Computed values

When the CeAsS(100) surface in P4/nmm, No. 129 (5.9 Å thick layer) is calculated with r²SCAN, the DOS near EF (about ±0.2 eV) is 0.935 states/eV per atom, the spin polarisation of the electronic states near the Fermi level is 69.93 % and the largest local magnetic moment (spin contribution) is 0.665 Bohr magnetons.
When the ordered Hf0.5Zr0.5(11-20) surface in P-6m2, No. 187 (6.4 Å thick layer) is calculated with GGA-PBE, the average nearest-neighbor distance is 3.019 Å, the geometric slab thickness excluding atomic radii is 4.527 Å and the shortest interatomic distance d_min is 3.018 Å.
When V_As⁰ in B2SbAs in P-4m2, No. 115 (supercell size: 32 atoms) is calculated with GGA-PBEsol, the largest local magnetic moment (spin contribution) is 0.035 Bohr magnetons.
When V_As⁰ (next to 2 Ga and 2 In) in InGa2AlAs4 in P-4m2, No. 115 (64-atom cell, chemical potentials of the pure elements) is calculated with r2SCAN+D3(BJ) (remark: doubtful: it includes the strain energy of another functional's geometry), the E_f is 3.1 eV.
We ran r²SCAN on Zr_Ti (site 3 of 3) in HfTi3C2N2 in Pm, No. 6 (substituted fraction x = 1/12) and found that its energy of substitution is 0.4 eV.
We ran GGA-PBE on the (010) surface of MgPbS2 in Pmmn (8.5 Å film) and found that its computed energy band gap is 1.4 eV.
We ran HSE on Sb_Bi⁰ (next to 1 Se and 5 Te) in a sheet of Bi3SbSeSTe4 (supercell size: 20 atoms) and found that its computed widest DOS gap near the Fermi level EF is 1.231 eV and its computed E_gap (HOMO-LUMO) is 1.231 eV.
When rock-salt SiC in Fm-3m is calculated with GGA-PBE, the formation energy from the elements is 0.5 eV/atom. When SiC (β, cubic, F-43m) is measured, the formation enthalpy is -65.3 kJ/mol (298 K).
When a sheet of SnSSe in C2/m (1 layer) is calculated with HSE, the ionisation energy is 6.7 eV.
When NaNbO3 in R3c, No. 161 is calculated with GGA-PBEsol, the highest Γ-point phonon frequency of the simulation cell is 904.5 cm-1.
We ran GGA-PBEsol on the Ru2Al3(001) surface in I4/mmm, No. 139 (21.4 Å thick layer) and found that its average nearest-neighbor distance is 2.524 Å, its geometric slab thickness excluding atomic radii is 19.61 Å and its shortest interatomic distance d_min is 2.467 Å.
When ordered Ta0.5Nb0.5 in Pm-3m, No. 221 is calculated with WC, the DOS near EF (about ±0.4 eV) is 1.376 states/eV per atom.